DFT results

Within DFT-r2SCAN, the (111) surface of fluorite-type CoSi2 (space group Fm-3m) (9.3 Å film) is found to have a surface formation energy of 1.7 J/m². The (010) surface of Hf3Zr2C5 (space group Immm) (4.6 Å film) was studied in SevenNet-l3i5 (machine-learned potential), where its surface formation energy equals 1.7 J/m². Experimentally, TiO2 (anatase, I41/amd) has a mean surface energy of 0.7 J/m². Within DFT-PBEsol, the (110) surface plane of anatase TiO₂ (6.7 Å film) is found to have a surface formation energy of 1.4 J/m². Within SevenNet-0 (machine-learned potential), the (10-10) surface of InAlO3 (space group P63/mmc) (5.6 Å film) is found to have a surface formation energy of 0.7 J/m². In the lab, Ag (Fm-3m) shows a mean surface energy of 1.14 J/m² (crystal-vapor). Within DFT-PBE, the (101̄0) surface plane of 4H hexagonal Ag (10.2 Å film) is found to have a surface formation energy of 0.8 J/m². Within CHGNet 0.3.0 (machine-learned potential), the (110) surface plane of zircon GdVO₄ (5.1 Å film) is found to have a surface formation energy of 0.5 J/m². Within DFT-PBE, the (112̄0) surface plane of LiSbTe₂ (space group R3̄m, #166) (8.5 Å film) (remark: doubtful: it includes the strain energy of another functional's geometry) is found to have a surface formation energy of 0.2 J/m². The (11-20) surface of O3-NaCoO2 (space group R-3m) (8.7 Å film) was studied in r²SCAN+rVV10, where its surface formation energy equals 2.3 J/m². The (010) surface plane of HfVO₄ (space group Cmmm, #65) (13.3 Å film) was studied in DFT-PBE, where its surface formation energy equals 0.5 J/m². The (001) surface plane of TaNO (space group C2/m, #12) (19.2 Å film) was studied in DFT-r2SCAN (remark: doubtful: it includes the strain energy of another functional's geometry), where its surface formation energy equals 1.2 J/m². The (100) surface plane of ordered Ga₀.₅Al₀.₅N (space group Pmn2₁, #31) (7.9 Å film) was studied in DFT-PBEsol, where its surface formation energy equals 2.2 J/m². Within DFT-PBEsol, the (100) surface of Pb5S2Se3 (space group I4/mmm) (8.5 Å film) is found to have a surface formation energy of 0.3 J/m².